First-principles data

Task: estimate the PBEsol + Boltzmann transport with a constant mean free path result for La3Ge3Cl2 (C2/m) (r2SCAN structure, axes b < c < a) (remark: not checked against measurements; without dispersion, so weakly bound layers or chains may lie too far apart).
Answer: transverse ordinary magnetoresistance Δρ/ρ0 (three-axis mean, B × mean free path = 100 T·nm) 2.7 %, transverse ordinary magnetoresistance Δρ/ρ0 (three-axis mean, B × mean free path = 1000 T·nm) 57 %, orbital Δρ/ρ (B ∥ I, three-axis average, Bℓ = 100 T nm) 1.4 % and orbital Δρ/ρ (B ∥ I, three-axis average, Bℓ = 1000 T nm) 20 %